Computed values

With vdW-DF-cx, we obtain for InAlSc4N6 in Cmmm, #65 (remark: doubtful: the cell and its end members may not have kept one structure) a mixing enthalpy with respect to I4/mmm Sc2InN3 and I4/mmm Sc2AlN3 of 20.52 meV/atom.